First-principles data

GeTe [R3m], polar rhombohedral structure, in compression along [0001], other stresses relaxed by PBEsol => true compressive stress (at 0.8% compressive strain) 0.39 GPa, true compressive stress (at 2% compressive strain) 0.99 GPa, true compressive stress (at 4% compressive strain) 2.05 GPa, true compressive stress (at 6% compressive strain) 2.97 GPa
BAs [F-43m], in compression along [110], other stresses relaxed by PBEsol => true compressive stress (at 12% compressive strain) 50.3 GPa, true compressive stress (at 14% compressive strain) 59.2 GPa, true compressive stress (at 16% compressive strain) 67.3 GPa, true compressive stress (at 18% compressive strain) 68.9 GPa, true compressive stress (at 20% compressive strain) 67.7 GPa, true compressive stress (at 22% compressive strain) 47.2 GPa